bare RuAl(110), surface Al atom (bonded to 6 Ru and 3 Al, and to O of the adsorbate; level with the adsorbate-free surface's top heavy atom; one of 2 alike) beside intact adsorbed acetone, coverage 1.00 per nm² by r2SCAN on r2SCAN+rVV10 geometries => Bader charge on Al in the ground state 1.86 e, Al Bader charge (core-hole state, incl. hole charge) 0.64 e
Al-for-Ru substitution in amorphous Ru46W28N26, site-averaged by DFT (r2SCAN) (remark: a learned potential made the glass) => Bader charge of Al 2.05 e, Bader region volume of the Al atom 5.3 Å³, μ(Al) 0.0 Bohr magnetons, distance from Al to its nearest neighbor 1.94 Å
clean a-Al2O3 slab, surface Al atom (bonded to 4 O; 2.4 Å below the adsorbate-free surface's top heavy atom) beside reacted TiCl4 (split into Cl3Ti (on Al and O) and Cl (on Al)), surface coverage 0.90 nm⁻² by r2SCAN on r2SCAN+rVV10 geometries (remark: one small patch, and a learned potential made the glass; other products may be lower) => Bader charge on Al in the ground state 2.48 e, Al Bader charge (core-hole state, incl. hole charge) 2.94 e
NiAl(110) (clean surface), surface Al atom (bonded to 6 Ni and 4 Al, and to O of the adsorbate; level with the adsorbate-free surface's top heavy atom; one of 2 alike) beside intact adsorbed acetone, surface coverage 1.08 nm⁻² by r2SCAN on r2SCAN+rVV10 geometries => Bader charge on Al in the ground state 1.78 e, Al Bader charge (core-hole state, incl. hole charge) 0.46 e